First-principles data

Calculations on the B_{i} defect in cubic C (space group Fd-3m) (in the lowest form on its migration path) with PBEsol (remark: the same calculation in r2SCAN missed its lab check) yield a lowest eigenvalue of the elastic dipole tensor in charge state -1, with the Fermi level at the VBM (positive for lattice expansion) of 20.2 eV, an elastic dipole tensor, middle principal component, q = -1, EF at VBM, positive if the defect expands the lattice of 20.9 eV and a largest elastic dipole eigenvalue at charge -1, Fermi energy at the valence-band maximum (positive if the lattice expands) of 62.5 eV.